compound & space group & case & functional & remark & work function [eV] \\
\hline
CaCu2In & Pmma & (001) surface, 14.3 Å film & MGGAC & - & 3.6 \\
ZrLiSe₂(112̄0) surface & P3̄m1 & 11.0 Å film & LDA & - & 4.5 \\
MnAu2Ag & I-4m2 & (100) surface, 6.0 Å film & GGA-PBEsol & - & 4.7 \\
Nb2RhCo & P4/mmm & (110) surface, 7.9 Å film & GGA-PBEsol & - & 4.3 \\
AgFeZr₄ & - & (110)-oriented slab, about 9 Å thick, with Ta for the outermost Zr & GGA-PBEsol & - & 3.8 \\
Hf2IrAl3 & P63/mmc & (10-10) surface, 4.5 Å film & GGA-PBEsol & - & 3.8 \\
Hf₆CN₅(010) surface & Cmmm & 6.8 Å film & r²SCAN & doubtful & 2.1 \\
InSb & - & (110)-oriented slab, about 8 Å thick, with P for the outermost Sb & SCAN+rVV10 & - & 5.0 \\
CuMo₄Nb₅(110) surface & P4/mmm & 9.1 Å film & HSE & - & 4.6 \\
MgYTl & P-62m & (10-10) surface, 6.5 Å film & vdW-DF-C09 & - & 2.7 \\
Cu₆Ag(112̄0) surface & R3̄ & 6.8 Å film & r2SCAN+SOC & - & 4.4 \\
PtMo₄Ta₅(110) surface & P4/mmm & 9.1 Å film & r²SCAN & - & 4.6 \\
RuSrGe₃(112̄0) surface & P6₃/mmc & 9.2 Å film & GGA-PBEsol & - & 4.1 \\
GaPdMg(100) surface & Pnma & 11.6 Å film & LDA & - & 3.7 \\
CoSrSi(100) surface & P4/nmm & 5.8 Å film & LDA & - & 2.9 \\
Sr2Ag2In & C2/c & (100) surface, 5.1 Å film & r2SCAN+D4 & - & 2.4 \\